## 10H-silicon carbide (space group P3m1)
the study of doping limits (r2SCAN, against HSE06's band edges) results
n-type doping limit below the conduction band minimum: -1.47 eV

## stannite Ag2CdGeSe4
the study of doping limits (r2SCAN, against HSE06's band edges) results
n-type doping limit below the conduction band minimum: -0.04 eV
lowest Fermi level attainable by p-type doping, referenced to the VBM: 0.19 eV
larger of the doping-limit offsets E_C − E_lim(n) and E_lim(p) − E_V: 0.19 eV

## Na1 O8 Ta3 (space group Ibam)
the study of doping limits (r2SCAN, against HSE06's band edges) results
n-type doping limit below the conduction band minimum: 0.12 eV
lowest Fermi level attainable by p-type doping, referenced to the VBM: 1.64 eV

## Bi2 Sn2 Te5 (space group P-3m1)
the study of doping limits (r2SCAN+rVV10, against HSE06's band edges) results
n-type doping limit below the conduction band minimum: 0.40 eV
lowest Fermi level attainable by p-type doping, referenced to the VBM: -0.07 eV

## cadmium phosphorus triselenide (space group R-3)
the study of doping limits (r2SCAN+rVV10, against HSE06's band edges) results
n-type doping limit below the conduction band minimum: 0.56 eV
lowest Fermi level attainable by p-type doping, referenced to the VBM: -0.03 eV

## SrCd3O4 (space group Cmmm)
the study of doping limits (r2SCAN, against HSE06's band edges) results
n-type doping limit below the conduction band minimum: -1.41 eV

## B2 Ca1 Ge1 O6 (space group R-3)
the study of doping limits (r2SCAN, against HSE06's band edges) results
n-type doping limit below the conduction band minimum: 1.51 eV
lowest Fermi level attainable by p-type doping, referenced to the VBM: 1.47 eV
doping limit (lesser of n-type and p-type): 1.47 eV

## Ag2 Ba1 Te2 (space group Pnma)
the study of doping limits (r2SCAN, against HSE06's band edges) results
n-type doping limit below the conduction band minimum: 0.78 eV
lowest Fermi level attainable by p-type doping, referenced to the VBM: -0.34 eV

## Cd2 P1 Sb3 Sn2 (space group C2)
the study of doping limits (r2SCAN+rVV10, against HSE06's band edges) results
n-type doping limit below the conduction band minimum: -0.36 eV
lowest Fermi level attainable by p-type doping, referenced to the VBM: -0.13 eV

## BiNbO4 (space group Pnna)
the study of doping limits (r2SCAN, against HSE06's band edges) results
n-type doping limit below the conduction band minimum: 0.79 eV
lowest Fermi level attainable by p-type doping, referenced to the VBM: 1.38 eV

## Ag2InGaS4 (space group I-4)
the study of doping limits (r2SCAN, against HSE06's band edges) results
n-type doping limit below the conduction band minimum: 0.19 eV
lowest Fermi level attainable by p-type doping, referenced to the VBM: 0.11 eV

## MgAl2GeN4 (space group I-42m)
the study of doping limits (r2SCAN, against HSE06's band edges) results
n-type doping limit below the conduction band minimum: 1.66 eV
lowest Fermi level attainable by p-type doping, referenced to the VBM: 2.07 eV
larger of the doping-limit offsets E_C − E_lim(n) and E_lim(p) − E_V: 2.07 eV

## Cu1 La1 S2 (space group P2_1/c)
the study of doping limits (r2SCAN, against HSE06's band edges) results
n-type doping limit below the conduction band minimum: 1.09 eV
lowest Fermi level attainable by p-type doping, referenced to the VBM: 0.15 eV

## pseudobrookite-type magnesium dititanate
the study of doping limits (r2SCAN, against HSE06's band edges) results
n-type doping limit below the conduction band minimum: 0.02 eV
lowest Fermi level attainable by p-type doping, referenced to the VBM: 2.40 eV

## monoclinic gallium(III) selenide
the study of doping limits (r2SCAN, against HSE06's band edges) results
n-type doping limit below the conduction band minimum: 0.01 eV
lowest Fermi level attainable by p-type doping, referenced to the VBM: -0.02 eV
larger of the doping-limit offsets E_C − E_lim(n) and E_lim(p) − E_V: 0.01 eV

## Lu2 O7 Zr2 (space group C2/m)
the study of doping limits (r2SCAN, against HSE06's band edges) results
n-type doping limit below the conduction band minimum: 0.57 eV
lowest Fermi level attainable by p-type doping, referenced to the VBM: 2.25 eV